DFT results

r2SCAN meta-GGA predicts that a free-standing 1.19 nm thick (111) film of Ag [Fm-3m] (5 atomic layers, with 6.9 O atoms/nm² adsorbed in an ordered layer on the top face) (remark: magnetic here, unlike the bulk, perhaps spuriously) has a height of O above the film's highest atom of 1.12 Å and a shortest distance from adsorbed O to Ag of 2.09 Å.